Computed values

Crystal; Space group; Theory; Remark; Result
Ba2SrRe2O8; R-3m; HSE06; not the ground state; "hole effective mass (harmonic mean over directions) 1.992 mₑ; maximum site-projected spin moment 0.908 Bohr magnetons"
Rb4Pd2AsP3; Pm; r2SCAN; doubtful; hole effective mass (harmonic mean over directions) 0.694 mₑ
Hf2SnGeO8; Cmm2; TASK; -; hole effective mass (harmonic mean over directions) 1.841 mₑ
Ga2SSe2; Imm2; PBEsol+D4; doubtful; hole effective mass (harmonic mean over directions) 0.955 mₑ
PbBiO2F; P2_1/m; PBEsol; doubtful; hole effective mass (harmonic mean over directions) 2.019 mₑ
KBaP; F-43m; TASK; doubtful; hole effective mass (harmonic mean over directions) 1.519 mₑ
Li3AgIn2Cl6; C2; PBEsol; -; "hole effective mass (harmonic mean over directions) 0.919 mₑ; maximum zone-centre vibrational frequency of the computational cell 344.0 1/cm"
CsZnAs; P6_3/mmc; LDA; -; "hole effective mass (harmonic mean over directions) 0.087 mₑ; modulus of rigidity (Hill average) 24.57 GPa; Hill-averaged Young's modulus 60.66 GPa; second-order elastic constant C11 94.74 GPa; second-order elastic constant C12 30.60 GPa"
ZnB2GeO6; R-3; r²SCAN+rVV10; doubtful; hole effective mass (harmonic mean over directions) 1.922 mₑ
Rb2Ca2SbBi; P4mm; HISS+SOC; doubtful; hole effective mass (harmonic mean over directions) 1.012 mₑ
CdZn3Se3Te; R3m; LDA; -; "hole effective mass (harmonic mean over directions) 0.197 mₑ; modulus of rigidity (Hill average) 24.88 GPa; Hill-averaged Young's modulus 65.88 GPa; second-order elastic constant C11 102.8 GPa; second-order elastic constant C12 46.11 GPa"
GaAl2BAs4; R3m; WC; -; hole effective mass (harmonic mean over directions) 0.153 mₑ